At the HSE06 ΔSCF on r²SCAN+rVV10 geometries level, a C atom (in CH3S; bonded to 3 H and S) of reacted MeSH (split into CH3S (on Zr) and H (on O)) on clean monoclinic ZrO$_{2}$($\bar{1}$11) slab (adsorbed at an areal density of 0.75/nm²) (remark: its lab check passed, but had no case like this; other products may be lower) shows a binding energy E$_{b}$ of the carbon 1s level with respect to the vacuum level of the surface without adsorbates (calibrated to one measured line) of 290.08 eV.
According to PBEsol ΔSCF on r²SCAN+rVV10 geometries, a C atom (in a molecule with no bond to the surface; bonded to 3 H and C) of intact adsorbed BuPO3H2 on α-cristobalite SiO$_{2}$(101) with OSiMe3 and OH coverages of 2.4 and 2.4 nm⁻² (adsorbed at an areal density of 0.61/nm²) (remark: its lab check passed, but had no case like this; one of several forms of this termination) has a binding energy E$_{b}$ of the carbon 1s level with respect to the vacuum level of the surface without adsorbates (calibrated to one measured line) of 290.05 eV.
At the PBEsol ΔSCF on r²SCAN+rVV10 geometries level, a C atom (bonded to 2 H, C and Zn, and to Ni of the surface) of intact adsorbed ZnEt2 on clean NiSi(010) (Pnma setting, b the shortest axis) (adsorbed at an areal density of 0.44/nm²) (remark: its lab check passed, but had no case like this; the thin slab distorts; the surface is metastable, as it has a lower form; at best metastable, as a reacted form is lower) shows a C 1s core-level binding energy (CLBE, Fermi-level reference, aligned to one measured peak) of 283.66 eV.
At the PBEsol ΔSCF on r²SCAN+rVV10 geometries level, a C atom (bonded to H and 2 C, and to Ge of the surface; one of 2 alike) of intact adsorbed benzene on bare Ge(100), with buckled dimers (p(2×2)) (coverage 0.78 per nm²) shows a binding energy E$_{b}$ of the carbon 1s level with respect to the vacuum level of the surface without adsorbates (calibrated to one measured line) of 289.08 eV.
According to RPBE ΔSCF on r²SCAN+rVV10 geometries, a C atom (in C14H20HfO; bonded to H and 2 C, and to 2 Mo of the surface; one of 3 alike) of reacted Hf(MeCp)2Me(OMe) (rearranged) on Mo(110) (clean surface) (adsorbed at an areal density of 0.65/nm²) (remark: its lab check passed, but had no case like this; other products may be lower) has a C 1s core-level binding energy (CLBE, Fermi-level reference, aligned to one measured peak) of 284.16 eV.
According to PBEsol ΔSCF on r²SCAN+rVV10 geometries, a C atom (in C2H6N; bonded to 2 H and N, and to N of the surface) of reacted Sn(NMe2)4 (split into C4H12N2Sn (on Al and N), C2H6N (on Al and N) and C2H6N (on Al)) on bare AlN(10$\bar{1}$0) surface (adsorbed at an areal density of 0.59/nm²) (remark: its lab check passed, but had no case like this; other products may be lower) has a binding energy E$_{b}$ of the carbon 1s level with respect to the vacuum level of the surface without adsorbates (calibrated to one measured line) of 291.67 eV.
According to PBEsol ΔSCF on r²SCAN+rVV10 geometries, a C atom (in C11H10Co2O5; bonded to O and Co; one of 3 alike) of the adsorbed product of the step CCTBA → CO* + C11H10Co2O5* (CCTBA dissociates at its Co-C bond) on Ir(111) (clean surface) (adsorbed at an areal density of 0.98/nm²) (remark: its lab check passed, but had no case like this; the product may have lower forms; a charge-transfer final state, so the main line may lie higher) has a C 1s core-level binding energy (CLBE, Fermi-level reference, aligned to one measured peak) of 286.23 eV.
According to r²SCAN ΔSCF on r²SCAN+rVV10 geometries, a C atom (in C8H25N4Sn; bonded to 3 H and N; C-N 1.47 Å; one of 2 alike) of reacted Sn(NMe2)4 (turned into C8H25N4Sn (with H from the slab, on Hf and O)) on hydroxylated monoclinic HfO2(-111), with 2.3 terminal OH, 2.3 bridging OH and 2.3 H2O per nm² (coverage 0.76 per nm²) (remark: its lab check passed, but had no case like this; other products may be lower) has a binding energy E$_{b}$ of the carbon 1s level with respect to the vacuum level of the surface without adsorbates (calibrated to one measured line) of 290.83 eV.
According to HSE06 ΔSCF on r²SCAN+rVV10 geometries, a C atom (in a molecule with no bond to the surface; bonded to 3 H and C; one of 2 alike) of intact adsorbed tricarbonyl(2,3-dimethylbutadiene)ruthenium on am-Al$_{2}$O$_{3}$ with a surface OH concentration of 7.2 per nm² (adsorbed at an areal density of 0.90/nm²) (remark: its lab check passed, but had no case like this; one small patch, and a learned potential made the glass; the surface is metastable, as it has a lower form) has a binding energy E$_{b}$ of the carbon 1s level with respect to the vacuum level of the surface without adsorbates (calibrated to one measured line) of 290.35 eV.
At the HSE06 ΔSCF on r²SCAN+rVV10 geometries level, a C atom (in C2H5; bonded to 3 H and C) of reacted GaEt3 (split into C4H10ClGa (with Cl from the slab, on Cl) and C2H5 (on Ge)) on Si0.5Ge0.5(100)-(2×1), with one Cl on each dimer atom (coverage 0.82 per nm²) (remark: its lab check passed, but had no case like this; one random arrangement of the alloy; other products may be lower) shows a binding energy E$_{b}$ of the carbon 1s level with respect to the vacuum level of the surface without adsorbates (calibrated to one measured line) of 289.79 eV.
At the PBEsol ΔSCF on r²SCAN+rVV10 geometries level, a C atom (bonded to 3 H and C; one of 6 alike) of intact adsorbed SiH2(NHtBu)2 on bare MgO(100) surface (adsorbed at an areal density of 0.71/nm²) (remark: its lab check passed, but had no case like this) shows a binding energy E$_{b}$ of the carbon 1s level with respect to the vacuum level of the surface without adsorbates (calibrated to one measured line) of 289.32 eV.
At the PBEsol ΔSCF on r²SCAN+rVV10 geometries level, a C atom (in C11H10Co2O5; bonded to 2 C and 2 Co) of the adsorbed product of the step CCTBA → CO* + C11H10Co2O5* (CCTBA dissociates at its Co-C bond) on Co(0001) (clean surface) (adsorbed at an areal density of 1.19/nm²) (remark: its lab check passed, but had no case like this; the product may have lower forms) shows a C 1s core-level binding energy (CLBE, Fermi-level reference, aligned to one measured peak) of 283.85 eV.
According to HSE06 ΔSCF on r²SCAN+rVV10 geometries, a C atom (in C5H7O2; bonded to 3 H and C; one of 2 alike) of reacted acetylacetone (enol) (split into C5H7O2 (on In) and H (on O)) on OH-terminated bixbyite In$_{2}$O$_{3}$(111) with a bridging OH density of 3.4 nm⁻² (adsorbed at an areal density of 0.56/nm²) (remark: other products may be lower) has a binding energy E$_{b}$ of the carbon 1s level with respect to the vacuum level of the surface without adsorbates (calibrated to one measured line) of 289.45 eV.
At the r²SCAN ΔSCF on r²SCAN+rVV10 geometries level, a C atom (bonded to 3 H and O) of intact adsorbed SiMe3(OMe) on TaN(100) (cubic, clean, distorted) (adsorbed at an areal density of 0.65/nm²) (remark: its lab check passed, but had no case like this; the thin slab distorts; the surface is metastable, as it has a lower form; the slab is probably too thin, so it may be 0.4 eV off; at best metastable, as a reacted form is lower) shows a C 1s core-level binding energy (CLBE, Fermi-level reference, aligned to one measured peak) of 287.65 eV.
According to r²SCAN ΔSCF on r²SCAN+rVV10 geometries, a C atom (bonded to H and 2 C, and to W of the surface) of intact adsorbed ZrCp(NMe2)3 on bare W(110) (coverage 0.88 per nm²) (remark: its lab check passed, but had no case like this; partly dissociated, with a bond stretched by over 18%) has a C 1s core-level binding energy (CLBE, Fermi-level reference, aligned to one measured peak) of 283.92 eV.
At the r²SCAN ΔSCF on r²SCAN+rVV10 geometries level, a C atom (in C2H5Al; bonded to 3 H and C) of reacted AlEt3 (split into C2H5Al (on Pt) and 2 × C2H5 (on Pt)) on Pt(111) (clean surface) (adsorbed at an areal density of 0.94/nm²) (remark: its lab check passed, but had no case like this; other products may be lower; a charge-transfer final state, so the main line may lie higher) shows a C 1s core-level binding energy (CLBE, Fermi-level reference, aligned to one measured peak) of 284.33 eV.
At the PBEsol ΔSCF on r²SCAN+rVV10 geometries level, a C atom (in CH4InO; bonded to 3 H and In) of the adsorbed product of the step O-InMe2* + H2O → O-InMe(OH)* + CH4 (earlier: InMe3 binds at O-H and loses Me as CH4) on hydroxylated rutile SnO$_{2}$(110) with terminal OH groups at 4.7 per nm² and bridging OH groups at 4.7 per nm² (adsorbed at an areal density of 0.78/nm²) (remark: its lab check passed, but had no case like this; the product may have lower forms) shows a binding energy E$_{b}$ of the carbon 1s level with respect to the vacuum level of the surface without adsorbates (calibrated to one measured line) of 289.84 eV.
According to r²SCAN ΔSCF on r²SCAN+rVV10 geometries, a C atom (bonded to 3 H and C; 3.5 Å above the adsorbate-free surface's top heavy atom; one of 3 alike) of intact adsorbed SiH2(NEt2)2 on clean β-Si$_{3}$N$_{4}$(0001) surface (adsorbed at an areal density of 0.67/nm²) (remark: its lab check passed, but had no case like this; the surface is metastable, as it has a lower form; partly dissociated, with a bond stretched by over 18%; at best metastable, as a reacted form is lower) has a binding energy E$_{b}$ of the carbon 1s level with respect to the vacuum level of the surface without adsorbates (calibrated to one measured line) of 290.81 eV.
At the PBEsol ΔSCF on r²SCAN+rVV10 geometries level, a C atom (in C6H18HfN3; bonded to 3 H and N; C-N 1.47 Å; one of 5 alike) of reacted HfCp(NMe2)3 (split into C6H18HfN3 (on Si and Ti) and C5H5 (on Ti)) on bare C54-TiSi2(001) (coverage 0.64 per nm²) (remark: its lab check passed, but had no case like this; the thin slab distorts; the surface is metastable, as it has a lower form; other products may be lower) shows a C 1s core-level binding energy (CLBE, Fermi-level reference, aligned to one measured peak) of 285.47 eV.
According to r²SCAN ΔSCF on r²SCAN+rVV10 geometries, a C atom (in C3HCoNO4; bonded to O and Co; one of 3 alike) of reacted Co(CO)3(NO) (turned into C3HCoNO4 (with H from the slab, on Si)) on Si(100)-(2×1) with every dimer capped by one OH and one H, the OH groups aligned on one side of the row (adsorbed at an areal density of 0.85/nm²) (remark: its lab check passed, but had no case like this; the surface is metastable, as it has a lower form; other products may be lower; less sure, as electrons probably drifted into a level that the hole pulls down) has a binding energy E$_{b}$ of the carbon 1s level with respect to the vacuum level of the surface without adsorbates (calibrated to one measured line) of 291.39 eV.
According to PBEsol ΔSCF on r²SCAN+rVV10 geometries, a C atom (in a molecule with no bond to the surface; bonded to 3 H and C; one of 2 alike) of intact adsorbed Ru(EtCp)2 on Ru(0001), with a full layer of H in fcc hollows (coverage 0.99 per nm²) (remark: its lab check passed, but had no case like this) has a C 1s core-level binding energy (CLBE, Fermi-level reference, aligned to one measured peak) of 284.18 eV.
At the HSE06 ΔSCF on r²SCAN+rVV10 geometries level, a C atom (in C2H5Ga; bonded to 2 H, C and Ga) of the adsorbed product of the step O-H* + O-GaEt2* → (O)2GaEt* + C2H6 (earlier: GaEt3 binds at O-H and loses Et as C2H6) on OH-terminated β-Ga$_{2}$O$_{3}$(010) with 5.8 terminal and 5.8 bridging hydroxyls per nm² (adsorbed at an areal density of 0.73/nm²) (remark: its lab check passed, but had no case like this; the product may have lower forms) shows a binding energy E$_{b}$ of the carbon 1s level with respect to the vacuum level of the surface without adsorbates (calibrated to one measured line) of 288.64 eV.
At the RPBE ΔSCF on r²SCAN+rVV10 geometries level, a C atom (in C5H5Mg; bonded to H, 2 C and Mg; one of 5 alike) of the adsorbed product of the step N-H* + MgCp2 → N-Mg(C5H5)* + CpH on TiN(111), with a full layer of NH in the places of the next N (coverage 1.08 per nm²) (remark: its lab check passed, but had no case like this; an idealized termination; the product may have lower forms; the hole is probably overscreened in this small cell) shows a C 1s core-level binding energy (CLBE, Fermi-level reference, aligned to one measured peak) of 285.04 eV.
At the RPBE ΔSCF on r²SCAN+rVV10 geometries level, a C atom (bonded to O and 2 C) of intact adsorbed hexafluoroacetylacetone (enol) on Al(111) (clean surface) (adsorbed at an areal density of 0.91/nm²) (remark: its lab check passed, but had no case like this) shows a C 1s core-level binding energy (CLBE, Fermi-level reference, aligned to one measured peak) of 285.93 eV.
At the r²SCAN ΔSCF on r²SCAN+rVV10 geometries level, a C atom (bonded to 3 F and C; one of 2 alike) of intact adsorbed hexafluoroacetylacetone (enol) on amorphous Si$_{2}$N$_{2}$O (NH$_{2}$: 1.7 nm⁻², OH: 3.4 nm⁻², NH: 3.4 nm⁻²) (adsorbed at an areal density of 0.85/nm²) (remark: its lab check passed, but had no case like this; one small patch, and a learned potential made the glass; the surface is metastable, as it has a lower form; at best metastable, as a reacted form is lower) shows a binding energy E$_{b}$ of the carbon 1s level with respect to the vacuum level of the surface without adsorbates (calibrated to one measured line) of 297.36 eV.
According to r²SCAN ΔSCF on r²SCAN+rVV10 geometries, a C atom (bonded to H and 2 N) of intact adsorbed imidazole on hydroxylated anatase TiO$_{2}$ (001) facet with 4.7 singly coordinated OH groups per nm² (adsorbed at an areal density of 0.78/nm²) (remark: the real surface's full reconstruction is left out) has a binding energy E$_{b}$ of the carbon 1s level with respect to the vacuum level of the surface without adsorbates (calibrated to one measured line) of 292.21 eV.
According to HSE06 ΔSCF on r²SCAN+rVV10 geometries, a C atom (bonded to 3 H and Si; one of 2 alike) of intact adsorbed SiMe2(NMe2)2 on bare In$_{0.5}$Ga$_{0.5}$As(110) surface (adsorbed at an areal density of 0.69/nm²) (remark: its lab check passed, but had no case like this; the alloy is an ordered stand-in) has a binding energy E$_{b}$ of the carbon 1s level with respect to the vacuum level of the surface without adsorbates (calibrated to one measured line) of 289.45 eV.
At the PBEsol ΔSCF on r²SCAN+rVV10 geometries level, a C atom (in C3H9Si; bonded to 3 H and Si; one of 3 alike) of the adsorbed product of the step SiMe3(NMe2) → SiMe3* + NMe2* on Au(111) (clean surface) (adsorbed at an areal density of 0.86/nm²) (remark: its lab check passed, but had no case like this; the real surface's full reconstruction is left out; the product may have lower forms) shows a C 1s core-level binding energy (CLBE, Fermi-level reference, aligned to one measured peak) of 283.55 eV.